Simulation summary

TiBr4 adsorbed on bare W(110), coverage 0.88 per nm², reacted: split into TiBr2 (on W) and 2 × Br (on W), 2 Br-Ti bonds opened
functional: vdW-DF2
remark: the same calculation in r2SCAN+rVV10 missed its lab check; other products may be lower
energy of reactive adsorption from the gas phase, negative for exothermic adsorption: -2.52 eV

ZnO (space group P6_3mc) doped with 8.8×10²⁰ cm⁻³ of Si replacing 2.08% of the Zn atoms, periodically doped with neutral impurities, r2SCAN cell parameters from before doping
functional: r2SCAN
remark: the same calculation in HSE06 missed its lab check
SOC-induced change in the optical effective mass (undoped host, rigid-band approximation, same electron concentration): 0.0 %

a-InGaZnO$_4$, Ga atom (bonded to 4 O; to 5 O without the defect; 3.88 Å from the defect) at interstitial H (charge -1; as H on metal; nearest metals Zn at 1.7 Å, Zn at 1.8 Å, In at 2.2 Å, Zn at 2.5 Å and In at 3.2 Å)
functional: LAK on r²SCAN geometries
remark: such values missed their lab check; a learned potential made the glass; usually not the lowest form at this charge
⁷¹Ga quadrupole coupling constant (C_Q): -23.1 MHz

amorphous Si$_2$N$_2$O slab bearing NH$_2$ (1.7 nm⁻²), OH (3.4 nm⁻²) and NH (3.4 nm⁻²), reaction N-H* + HfCp(NMe2)3 → N-Hf(C5H5)(NMe2)2* + HNMe2 (HfCp(NMe2)3 = (cyclopentadienyl)tris(dimethylamido)hafnium), cell footprint 1.18 nm², gas pressure set to 10 Pa
functional: transition-state theory on HSE06-D3(BJ)//r²SCAN+rVV10
remark: r2SCAN+rVV10 missed its lab check on sticking probabilities; a lower path may exist; its edge-sharing tetrahedra may be unusually reactive; one patch of a glass that a learned potential made; the slab has a lower form; with estimated vibrations
log10 of the net turnover frequency in s⁻¹ at 150 °C, neglecting competing reactions: 1.5
log10 of the net turnover frequency in s⁻¹ at 250 °C, neglecting competing reactions: 0.6
log10 of the net turnover frequency in s⁻¹ at 350 °C, neglecting competing reactions: 0.1
log10 of the net turnover frequency in s⁻¹ at 450 °C, neglecting competing reactions: -0.3

clean Si(001)-2×1, reaction BH3(g) → BH2* + H* (dissociative adsorption) at neighbouring atoms of two dimers in one row (bare Si and bare Si), 2.36 nm² cell
functional: rev-vdW-DF2//r²SCAN+rVV10
remark: not checked against measurements
adsorption energy prior to reaction, negative for binding: -1.95 eV
reaction energy relative to the separated reactants, product at the best site found: -2.27 eV

AlI$_3$(ads) on Al$_3$Sc(111) with Al/Sc termination
functional: rev-vdW-DF2
remark: this method missed its lab check on binding energies
harmonic ΔG$_{ads}$ at 200 °C, 10 Pa: -1.22 eV
harmonic ΔG$_{ads}$ at 300 °C, 10 Pa: -0.96 eV
harmonic ΔG$_{ads}$ at 400 °C, 10 Pa: -0.70 eV

dissociative attachment of a free electron to an isolated CoH molecule to form Co⁻ and H
functional: PBE0-D3(BJ)//ωB97X-D3(BJ)
remark: not checked against measurements; the double hybrid and the other functionals disagree
thermodynamic threshold energy at 0 K: 1.63 eV

interstitial O in a non-crystalline In-Ga-Zn mixed oxide (In:Ga:Zn = 3:1:2 by moles of metal), site hosting a peroxide anion at net defect charge 0, cation–O distances 1.89 Å (Ga) and 2.25 Å (In) for one atom, 2.29 and 2.31 Å (both In) for the other
functional: r2SCAN
remark: a learned potential made the glass; not checked against measurements, and a related check on crystals missed; a single hole may be bound too weakly; one site in one model; a lower form of another sort isn't counted; the holes would rather be in the valence band
defect correlation energy U_eff: -1.48 eV

an isolated pair of neutral P and Br atoms, lowest electronic state found, relative to the separate atoms
functional: scalar-relativistic r²SCAN
remark: not checked against measurements
energy relative to the separated atoms at R = 0.2 Å: 9873.0 eV
energy relative to the separated atoms at R = 0.25 Å: 6111.9 eV
energy relative to the separated atoms at R = 0.3 Å: 3964.5 eV
energy relative to the separated atoms at R = 0.35 Å: 2701.3 eV
energy relative to the separated atoms at R = 0.4 Å: 1926.9 eV
energy relative to the separated atoms at R = 0.45 Å: 1425.5 eV

bilayer of H-MoSTe (S-Mo-Te from the bottom) on MoSe2 in AbA AcA stacking, bottom-up stacking notation, uppercase anions, strained into a commensurate 1×1 cell
functional: r²SCAN+rVV10
remark: not checked against measurements
ΔE relative to AbA BaB stacking: 74.41 meV per unit cell
interlayer separation measured between the facing planes of atoms: 3.730 Å
electrostatic potential difference (vacuum above minus vacuum below): 1462.1 mV

amorphous In-Zn mixed oxide with a molar In-to-Zn ratio of 1:3, Zn atom (bonded to 4 O; 3.59 Å from the defect) at an O vacancy holding one H (charge -1; as H on metal; the missing O was bonded to 1 In and 3 Zn; nearest metals Zn at 1.5 Å, Zn at 1.8 Å, In at 2.0 Å, Zn at 2.5 Å and Zn at 3.1 Å)
functional: LAK on r²SCAN geometries
remark: such values missed their lab check; a learned potential made the glass; it may ionize in a larger cell; metals trap two of the electrons, and in HSE06 such forms are almost never as stable as charge +1
C_Q (e²qQ/h) of ⁶⁷Zn: 24.8 MHz

bare Cu(111), ordered monolayer of the carboxylic acid C13H26O2 (R-COOH → RCOO* + ½ H2, R = dodecyl), 3.64 molecules per nm², 1 per cell
functional: optB88-vdW on rev-vdW-DF2 geometries
remark: not checked against measurements; noisy by about 0.05 eV
surface work function prior to functionalisation: 5.08 eV

β-Si$_3$N$_4$(0001) slab carrying 6.0 OH and 6.0 NH surface groups per nm², bis(ethylcyclopentadienyl)ruthenium adsorbed on a full inhibitor layer of (dimethylamino)trimethylsilane (bound by SiMe3(NMe2) + H* → SiC3H9* + C2H7N; 2.0 per nm²), surface cell area 1.50 nm²
functional: r²SCAN+rVV10
remark: not checked against measurements; the slab has a lower form
molecular E$_{ads}$, negative for exothermic adsorption: -0.64 eV

a-SiO$_2$ slab with 4.1 surface OH per nm², reaction [C2F3O2]* + Mo(CO)6 → [C2F3O2]Mo(CO)5* + CO at a full inhibitor layer of CF3COOH (bound by CF3COOH + OH* → C2O2F3* + H2O; 3.4 per nm²), surface cell area 1.45 nm²
functional: r²SCAN+rVV10
remark: an unconfirmed saddle; one patch of a glass that a learned potential made; the slab has a lower form
reacting Mo-O distance at the transition state: 2.64 Å
reacting Mo-C distance at the transition state: 3.08 Å

a free-standing (010) film of 3 cation layers cut from brookite (Pbca) TiO2, indexed on a 9.2 × 5.4 × 5.1 Å cell, bare
functional: PBEsol on r²SCAN+rVV10 geometries
remark: not checked against measurements; these methods wrongly put other TiO2 phases below rutile
energy above the bulk P42/mnm rutile phase: 406.0 meV per cation
E$_{bulk}$(parent crystal) − E$_{bulk}$(rutile, P42/mnm): -41.9 meV per cation

perovskite SrTiO3 with 1 La for Sr and 1 Al for Ti in 4 formula units, lowest arrangement found, (110) film at 0% biaxial strain, space group P1, pseudocubic axes a ≤ b
functional: PBEsol
remark: not checked against measurements; for one orientation of the dopants
a: 3.853 Å
lattice constant b: 3.861 Å
c: 3.860 Å
volume per f.u.: 57.42 Å^3
average cation–anion–cation bond angle between linked octahedra: 169.3 degrees
maximum deviation of the cell angles from 90°: 0.1 degrees

pristine (-111) facet of m-HfO$_2$, one impact of a neutral 50 eV Ar atom, incident along the normal, aimed at a point 0.1 Å from the middle of the widest gap between the top atoms, on a line that passes 0.30 Å from O 2.0 Å below the top and 1.78 Å from Hf 1.5 Å below the top, slab at 0 K
functional: r²SCAN molecular dynamics
remark: one trajectory, not a mean
max. Ar depth relative to the highest host atom (positive below, negative above): 3.01 Å
minimum over time of the distance from the projectile to the nearest Hf atom: 1.86 Å
minimum over time of the distance from the projectile to the nearest O atom: 1.42 Å
highest recoil energy among the slab's oxygen atoms: 15.14 eV
highest recoil energy among the slab's hafnium atoms: 6.63 eV

free-standing (111) slab of polar orthorhombic (Pca21) Hf$_{0.5}$Zr$_{0.5}$O$_2$ with 5 cation layers, polar axis: c, ordering: alternate Hf and Zr planes, cell area: 45 Å², adsorbed per face: 4 H$_2$O/cell, positive-to-negative face transfer: 1 H⁺/cell
functional: r²SCAN+rVV10
remark: not checked against measurements
projection of the mid-slab polar displacement onto its bulk direction, normalized by the bulk magnitude: 105 %
absolute in-plane polar displacement of the cations with respect to the anions at mid-film: 0.248 Å
relative cation–anion displacement at the centre of the film (positive for cations shifted towards the positive surface): 0.177 Å

gaseous EtCOMe⁺, doublet, cation of: 2-butanone
functional: ωB97X-D3(BJ)
algebraically smallest Hirshfeld charge of an individual CH$_3$ moiety: 0.15 e
highest sum of Hirshfeld atomic charges within one CH$_3$ group: 0.29 e
Hirshfeld group charge of CH$_2$: 0.20 e
stockholder (Hirshfeld) charge on the C atom that carries no H: 0.27 e
net atomic charge of oxygen in the Hirshfeld scheme: 0.09 e
lowest spin population on any one CH$_3$ group from Hirshfeld analysis: 0.03

AlN(10-10), with one NH2 on each top Al and one H on each top N, band of the C-H stretch of CH3 bonded to N (the 3rd highest in wavenumber of 3 such; 2 modes per cell) at the reacting site after the step N-H* + Hf(NEtMe)4 → N-Hf(NEtMe)3* + HNEtMe, 0.9 nm² cell
functional: PBEsol
remark: not checked against measurements; the product may have lower forms; rough, from few k-points
infrared intensity per cell, sum of the two in-plane polarizations: 320 km/mol

BPSG with an atomic ratio B:P:Si = 3:2:14 (modeled as Si$_{28}$B$_6$P$_4$O$_{75}$), reaction P-O + H2O → P-OH + H-O of one molecule with one P-O bond, averaged over 3 representative bonds
functional: PBE0-D3(BJ) on r²SCAN+rVV10 geometries
remark: the same calculation in r2SCAN+rVV10 missed its lab check on reaction energies; the glass is a bond-switching model
net reaction energy E$_{rxn}$ (reference: molecule in vacuum and empty glass matrix, negative values favorable): -0.42 eV

interface between bcc tantalum (110) and fcc copper (111), lowest-energy of 3 small configurations, bottom to top, 10:14 surface-cell matching, strain up to 1.6%, close-packed rows rotated 9° between crystals, ~25% of atoms randomly swapped between the two interface planes
functional: r²SCAN + Landauer transport
remark: this method missed its lab check on sharp joins of pure metals; the mixing is imposed, and needn't be stable
Sharvin-corrected specific resistance: 1.08 fΩ m²
mean electron reflectance for upward incidence from the lower Ta: 67.9 %
mean electron reflection probability for incidence from the upper Cu: 50.7 %
Landauer conductance per unit area: 0.5502 ×10¹⁵ S/m²

amorphous In-Ga mixed oxide with a molar In-to-Ga ratio of 1:2, O atom (neighbours Ga at 1.82 Å (which has 4 O), Ga at 1.83 Å (4 O), In at 2.20 Å (4 O); 3.16 Å from the defect) at an O vacancy (charge +1; the missing O was bonded to 1 In and 2 Ga; nearest metals In at 2.1 Å, Ga at 2.3 Å, Ga at 2.4 Å, In at 3.1 Å and Ga at 3.5 Å)
functional: LAK on r²SCAN geometries
remark: a learned potential made the glass; this form is never the stable one in HSE06
s contribution to the local spin moment in the PAW sphere: 0.008 electrons
l = 1 projected spin population in the atom's PAW augmentation sphere: 0.047 electrons

stack of α-In2Se3 (fourfold side down), α-In2Se3 (fourfold side up) and α-In2Se3 (fourfold side down) (bottom to top) in AbBcA BcAaB AbBcA stacking, anion positions in capital letters, lowest atomic plane first
functional: rev-vdW-DF2 with spin-orbit coupling
remark: not checked against measurements
difference in mean electrostatic potential at the atomic sites (layer 2 minus layer 1, counted from the bottom): 3.9 mV
difference in mean electrostatic potential at the atomic sites (layer 3 minus layer 2, counted from the bottom): -22.4 mV

Ir(111)/Pca2_1-ZrO$_2$(111)/Ir(111) junction in short circuit, 6 cation layers thick, fcc Ir strained to match the film, abrupt interfaces, single domain, polarization referenced to cubic fluorite
functional: r²SCAN+rVV10
remark: not checked against measurements
out-of-plane polarization at the film center normalized to the bulk value: 109 %

zinc(II) oxide (ZnO), magnesium–lithium defect pair ($\mathrm{Mg_{Zn}}$–$\mathrm{Li_{i}}$), net charge +1 e
functional: r2SCAN
O Bader charge (one atom, 0.1 Å from the defect center): -1.40 e
Zn Bader charge (one atom, 2.0 Å from the defect center): 1.24 e
average Bader charge of 2 Zn atoms 2.1 Å from the defect center: 1.25 e
average Bader charge of 4 O atoms 3.1 Å from the defect center: -1.30 e
average Bader charge of 3 O atoms 3.2 Å from the defect center: -1.35 e
average Bader charge of 3 Zn atoms 3.9 Å from the defect center: 1.25 e

COH adsorbed on N-terminated ε-TaN(10-11)
functional: rev-vdW-DF2
adsorbate net charge from Bader charge analysis: -1.04 e
adsorbate-induced work function change, one adsorbate per 1.12 nm²: 0.08 eV
maximum harmonic vibrational wavenumber of the adsorbate: 3464 cm-1

bare TiN(100), reaction InMe3 → C3H8In* + H* (by C-H scission, on the surface's metal atoms; InMe3 = trimethylindium), 1.16 nm² cell
functional: r²SCAN+rVV10
remark: not checked against measurements
reaction energy with the products still adsorbed, referenced to the separated reactants: -0.53 eV

gas-phase reaction [NbF5]2 → 2 NbF5
functional: PBE0-D3(BJ)
remark: not checked against measurements
Δ$_{diss}$H(298 K): 72.0 kJ mol⁻¹
entropy change of the reaction at 298 K and 1 bar: 173 J/(mol K)

reaction Ni(dmap)2* → Ni(CH3N(CH3)CH2C(CH3)O)(dmap)* + H* on Al/Ni-terminated NiAl(110), dmap: 1-dimethylamino-2-propoxide
functional: RPBE//rev-vdW-DF2
remark: this method puts whole depositions too far uphill
reaction energy for separately adsorbed reactants and products: 0.15 eV

the gas-phase protolysis Ir(CH2CHCH2)(CO)3 + HI → IrI(CO)3 + CH3CHCH2
functional: PW6B95-D3(BJ)//ωB97X-D3(BJ)
remark: the same calculation in ωB97M-V missed its lab check on activation energies; part of the path wasn't followed, so the barrier may be higher
enthalpy barrier at 298 K with respect to the free reactants on the singlet potential energy surface: 20.6 kJ mol⁻¹

gaseous GaMe(OH)2, name: dihydroxo(methyl)gallium
functional: binary-encounter-Bethe (BEB) theory on Hartree-Fock orbitals with an ωB97M-V threshold
remark: not checked against measurements
k$_{ion}$ (Maxwellian electrons, k$_{BT}$ = 2 eV): 9.3e-17 m³/s
k$_{ion}$ (Maxwellian electrons, k$_{BT}$ = 3 eV): 1e-15 m³/s
k$_{ion}$ (Maxwellian electrons, k$_{BT}$ = 5 eV): 8.3e-15 m³/s
k$_{ion}$ (Maxwellian electrons, k$_{BT}$ = 10 eV): 5.1e-14 m³/s